Computed values

| formula | space group | functional | incompressibility [GPa] |
|---|---|---|---|
| TaWAl6 | P4/mmm | r²SCAN | 150 |